* TiTaMo2Ge2 (P4mm): SevenNet-0 (machine-learned potential) lowest zone-center optical phonon frequency (negative if imaginary) 69.76 cm⁻¹
* GaAl2N2P (P3m1): LDA cell volume per atom 13.3 Å^3/atom
* Ti₆Al₃CN₂ (Cm): BLYP (remark: doubtful: it includes the strain energy of another functional's geometry) ΔHf -1.08 eV atom⁻¹
* BeZn₅O₆ (P31m): PBEsol incompressibility 154 GPa
* Na₂SrSnBr₆ (R3): TPSSh computed minimum direct band gap 4.217 eV
* In₅GaAsPSb₄ (Cm): PET-MAD-S 1.6 (machine-learned potential) polycrystalline shear modulus in the Voigt-Reuss-Hill approximation 23.57 GPa, modulus of elasticity (Hill average) 60.85 GPa, highest zone-center phonon frequency of the computed cell 290.7 cm⁻¹, alloy formation enthalpy from the Cm parent compounds In₅GaAs₂Sb₄ and In₅GaP₂Sb₄ -0.504 meV/atom, νH 0.291, Vickers hardness predicted by an empirical model 3.559 GPa
* ZrTe (P-6m2), +2.4% biaxial strain in the (10-10) plane: PBEsol N(E) within ~0.2 eV of EF 0.127 states/eV per atom, total energy per atom referenced to zero strain 15.38 meV/atom, average in-plane stress (tensile positive) 4.381 GPa
* Ir₂CdGa (P4/mmm): HSE06 computed Eg 0.00 eV
* TaMo2W3 (P4/mmm): MACE-MPA-0 (machine-learned potential) incompressibility 342 GPa
* HfWSe₂Te₂ (P-6m2), at the lattice parameters of VWSe₂Te₂: SOGGA computed Eg 0.00 eV
* CuAl2-type Ta₂Ni, (100) in-plane biaxial strain of +2%: r2SCAN+SOC N(E) within ~0.2 eV of EF 0.868 states/eV per atom, total energy per atom referenced to zero strain 13.24 meV/atom, average in-plane stress (tensile positive) 6.751 GPa
* In₂O₃ (Pbcn): LDA computed minimum direct band gap 0.975 eV [experiment: In2O3 (Ia-3): optical gap = 3.7 eV]